Simulation summary

KCd₂F₅ (#71) | GGA-PBEsol | G_Hill 21.53 GPa | Hill-averaged Young's modulus 57.61 GPa | Poisson's ratio from the Hill-averaged bulk and shear moduli 0.338 | polycrystalline longitudinal sound velocity 4.147 km/s | shear sound speed (polycrystalline) 2.052 km/s
Ba₂Sr₂Cu (#123) | PET-OMAD-S (machine-learned potential) | G_Hill 10.53 GPa | Hill-averaged Young's modulus 25.33 GPa | elastic constant C11 27.73 GPa | elastic constant C12 7.60 GPa | elastic constant C13 7.24 GPa | elastic constant C33 28.10 GPa
Co₂Pd₅AuNi₆ (#5) | EAM (force field) | G_Hill 45.12 GPa | Hill-averaged Young's modulus 123.5 GPa | highest zone-center phonon frequency of the computed cell 260.8 cm⁻¹ | mixing enthalpy with respect to Imm2 CoPd₃Ni₃ and Imm2 CoAu₃Ni₃ -1.668 meV atom⁻¹ | Poisson's ratio from the Hill-averaged bulk and shear moduli 0.368 | polycrystalline longitudinal sound velocity 4.445 km/s
CdAlBiTe (#8) | SevenNet-l3i5 (machine-learned potential) | G_Hill 10.70 GPa | Hill-averaged Young's modulus 29.24 GPa | elastic constant C11 51.69 GPa | elastic constant C12 29.92 GPa | elastic constant C13 25.44 GPa | elastic constant C33 61.99 GPa
RuCo₂Ni₂Al₅ (#99) | MACE-MPA-0 (machine-learned potential) | G_Hill 95.39 GPa | Hill-averaged Young's modulus 242.7 GPa | elastic constant C11 268.1 GPa | elastic constant C12 138.6 GPa | elastic constant C13 127.0 GPa | elastic constant C33 277.3 GPa
AlGaP₂Te₄Se₄ (#1) | HSE | G_Hill 11.44 GPa | Hill-averaged Young's modulus 27.96 GPa | mixing enthalpy with respect to P1 AlPTe₂Se₂ and P1 GaPTe₂Se₂ -0.004 meV atom⁻¹ | Poisson's ratio from the Hill-averaged bulk and shear moduli 0.222 | polycrystalline longitudinal sound velocity 2.691 km/s | shear sound speed (polycrystalline) 1.609 km/s
Sr₂MnPt₃Si₄ (#115) | HSE (remark: doubtful) | G_Hill 47.30 GPa | Hill-averaged Young's modulus 124.1 GPa | elastic constant C11 176.1 GPa | elastic constant C12 54.64 GPa | elastic constant C13 91.80 GPa | elastic constant C33 164.4 GPa
CrRuPt4 (Amm2) | PET-OMat-S (machine-learned potential) | G_Hill 71.78 GPa | Hill-averaged Young's modulus 194.3 GPa | highest zone-center phonon frequency of the computed cell 189.2 cm⁻¹ | mixing enthalpy with respect to P-62m CrRu₅ and P-62m CrPt₅ -6.441 meV atom⁻¹ | Poisson's ratio from the Hill-averaged bulk and shear moduli 0.354 | polycrystalline longitudinal sound velocity 4.267 km/s
CdHg2SSe2 (Cmc21) | GGA-PBEsol | G_Hill 14.58 GPa | Hill-averaged Young's modulus 40.14 GPa | Poisson's ratio from the Hill-averaged bulk and shear moduli 0.376 | polycrystalline longitudinal sound velocity 3.226 km/s | shear sound speed (polycrystalline) 1.437 km/s | θ_D^el 159.8 K
ScTaO₄ (#10) | MACE-MPA-0+D3(BJ) (machine-learned potential) | G_Hill 52.43 GPa | Hill-averaged Young's modulus 130.2 GPa | Poisson's ratio from the Hill-averaged bulk and shear moduli 0.242
CuNi₅Sb₂ (#139) | MACE-MPA-0 (machine-learned potential) | G_Hill 57.97 GPa | Hill-averaged Young's modulus 153.9 GPa | highest zone-center phonon frequency of the computed cell 223.5 cm⁻¹ | mixing enthalpy with respect to Pm-3m Ni₃Sb and Pm-3m Cu₃Sb 6.970 meV atom⁻¹ | Poisson's ratio from the Hill-averaged bulk and shear moduli 0.328 | polycrystalline longitudinal sound velocity 4.889 km/s
CsRbMgMnF6 (Pmmm) | GGA-PBEsol | G_Hill 36.55 GPa | Hill-averaged Young's modulus 93.58 GPa | highest zone-center phonon frequency of the computed cell 414.8 cm⁻¹ | highest spin magnetic moment among all atomic sites 4.558 μ_B | mixing enthalpy with respect to P4/mmm Rb₂MgMnF₆ and P4/mmm Cs₂MgMnF₆ 1.246 meV atom⁻¹ | Poisson's ratio from the Hill-averaged bulk and shear moduli 0.280
Bi₂SSeTe (#6) | PET-OMat-S+D3(BJ) (machine-learned potential) | G_Hill 18.33 GPa | Hill-averaged Young's modulus 46.90 GPa | highest zone-center phonon frequency of the computed cell 225.4 cm⁻¹ | Poisson's ratio from the Hill-averaged bulk and shear moduli 0.279
Zr2V3Ir (P63/mmc) | PET-OMAD-S (machine-learned potential) | G_Hill 33.41 GPa | Hill-averaged Young's modulus 93.59 GPa | elastic constant C11 188.9 GPa | elastic constant C12 142.9 GPa | elastic constant C13 129.5 GPa | elastic constant C33 234.7 GPa
Ba3Mg4Zn2Sb6 (P31m) | PET-OMat-S (machine-learned potential) | G_Hill 21.14 GPa | Hill-averaged Young's modulus 53.06 GPa | highest zone-center phonon frequency of the computed cell 238.7 cm⁻¹ | mixing enthalpy with respect to P-3m1 BaZn₂Sb₂ and P-3m1 BaMg₂Sb₂ 4.996 meV atom⁻¹ | Poisson's ratio from the Hill-averaged bulk and shear moduli 0.255 | polycrystalline longitudinal sound velocity 3.688 km/s
Cd₂Mg₃ZnO₆ (#8) | MACE-MPA-0 (machine-learned potential) | G_Hill 31.66 GPa | Hill-averaged Young's modulus 85.90 GPa | highest zone-center phonon frequency of the computed cell 558.7 cm⁻¹ | mixing enthalpy with respect to P21 CdZn₂O₃ and P21 CdMg₂O₃ -6.318 meV atom⁻¹ | Poisson's ratio from the Hill-averaged bulk and shear moduli 0.357 | polycrystalline longitudinal sound velocity 5.503 km/s
Rb2ZrCl6 (I4/m) | GGA-PBEsol | G_Hill 4.76 GPa | Hill-averaged Young's modulus 12.37 GPa | elastic constant C11 21.24 GPa | elastic constant C12 5.68 GPa | elastic constant C13 7.43 GPa | elastic constant C33 11.85 GPa
FeIrPt₆ (#139) | PET-OMat-S (machine-learned potential) | G_Hill 81.69 GPa | Hill-averaged Young's modulus 211.1 GPa | elastic constant C11 255.2 GPa | elastic constant C12 141.8 GPa | elastic constant C13 120.5 GPa | elastic constant C33 246.4 GPa
Ag2HgGeSeTe3 (Cm) | PET-MAD-S 1.6 (machine-learned potential) | G_Hill 12.54 GPa | Hill-averaged Young's modulus 34.27 GPa | Poisson's ratio from the Hill-averaged bulk and shear moduli 0.366 | polycrystalline longitudinal sound velocity 3.046 km/s | shear sound speed (polycrystalline) 1.399 km/s | θ_D^el 149.7 K
CsUO3Br (P21/m) | MACE-MPA-0 (machine-learned potential) | G_Hill 11.24 GPa | Hill-averaged Young's modulus 28.61 GPa | highest zone-center phonon frequency of the computed cell 814.2 cm⁻¹ | Poisson's ratio from the Hill-averaged bulk and shear moduli 0.273 | polycrystalline longitudinal sound velocity 2.587 km/s | shear sound speed (polycrystalline) 1.445 km/s
Sc₆P₂As₃Sb (#12) | PET-OMat-S (machine-learned potential) | G_Hill 48.20 GPa | Hill-averaged Young's modulus 121.0 GPa | Poisson's ratio from the Hill-averaged bulk and shear moduli 0.255 | polycrystalline longitudinal sound velocity 5.702 km/s | shear sound speed (polycrystalline) 3.272 km/s | θ_D^el 393.2 K
BaSr₂Zn₃O₆ (#5) | HSE | G_Hill 35.45 GPa | Hill-averaged Young's modulus 94.68 GPa | mixing enthalpy with respect to P3121 BaZnO₂ and P3121 SrZnO₂ 1.350 meV atom⁻¹ | Poisson's ratio from the Hill-averaged bulk and shear moduli 0.336 | polycrystalline longitudinal sound velocity 5.196 km/s | shear sound speed (polycrystalline) 2.585 km/s
Hf₂Co₄Ga₃ (#12) | PET-OMat-S (machine-learned potential) | G_Hill 62.77 GPa | Hill-averaged Young's modulus 164.2 GPa | Poisson's ratio from the Hill-averaged bulk and shear moduli 0.308 | polycrystalline longitudinal sound velocity 4.654 km/s | shear sound speed (polycrystalline) 2.450 km/s | θ_D^el 337.2 K
Pd₃Au₅ (#65) | EAM (force field) | G_Hill 35.29 GPa | Hill-averaged Young's modulus 99.21 GPa | highest zone-center phonon frequency of the computed cell 158.1 cm⁻¹ | Poisson's ratio from the Hill-averaged bulk and shear moduli 0.406 | polycrystalline longitudinal sound velocity 3.638 km/s | shear sound speed (polycrystalline) 1.449 km/s
TiTaSn (#139) | PET-OMAD-S (machine-learned potential) | G_Hill 32.26 GPa | Hill-averaged Young's modulus 88.79 GPa | elastic constant C11 139.1 GPa | elastic constant C12 131.1 GPa | elastic constant C13 71.34 GPa | elastic constant C33 258.1 GPa
Bi₂Sb₄SeTe₈ (#12) | SevenNet-0+D3(BJ) (machine-learned potential) | G_Hill 12.30 GPa | Hill-averaged Young's modulus 33.67 GPa | Poisson's ratio from the Hill-averaged bulk and shear moduli 0.368
SnSi₂Ge₃ (#6) | GFN1-xTB (tight binding) | G_Hill 32.83 GPa | Hill-averaged Young's modulus 85.51 GPa | Poisson's ratio from the Hill-averaged bulk and shear moduli 0.302 | Vickers hardness (empirical model) 4.958 GPa
BaSr₂Fe₂O₆ (#139) | PET-OMat-S (machine-learned potential) (remark: not the ground state) | G_Hill 49.38 GPa | Hill-averaged Young's modulus 127.4 GPa | elastic constant C11 146.3 GPa | elastic constant C12 98.68 GPa | elastic constant C13 59.00 GPa | elastic constant C33 185.4 GPa
ZrRhAs (#216) | PET-MAD-S 1.6 (machine-learned potential) | G_Hill 52.23 GPa | Hill-averaged Young's modulus 140.1 GPa | elastic constant C11 194.1 GPa | elastic constant C12 123.3 GPa | elastic constant C44 67.79 GPa | Poisson's ratio from the Hill-averaged bulk and shear moduli 0.341
Cs₂YbBrCl₃ (#71) | GGA-PBEsol | G_Hill 8.94 GPa | Hill-averaged Young's modulus 23.38 GPa | highest zone-center phonon frequency of the computed cell 244.9 cm⁻¹ | mixing enthalpy with respect to I4/mmm Cs₂YbCl₄ and I4/mmm Cs₂YbBr₄ 19.52 meV atom⁻¹ | Poisson's ratio from the Hill-averaged bulk and shear moduli 0.308 | polycrystalline longitudinal sound velocity 2.779 km/s
MgSe (#217) | PET-MAD-S 1.6 (machine-learned potential) | G_Hill 7.46 GPa | Hill-averaged Young's modulus 20.88 GPa | elastic constant C11 36.91 GPa | elastic constant C12 33.47 GPa | elastic constant C44 17.47 GPa | Poisson's ratio from the Hill-averaged bulk and shear moduli 0.399
K₂ICl (#123) | AM05 | G_Hill 6.97 GPa | Hill-averaged Young's modulus 17.56 GPa | mixing enthalpy with respect to Fm-3m KCl and Fm-3m KI 47.24 meV atom⁻¹ | Poisson's ratio from the Hill-averaged bulk and shear moduli 0.260 | polycrystalline longitudinal sound velocity 2.923 km/s | shear sound speed (polycrystalline) 1.665 km/s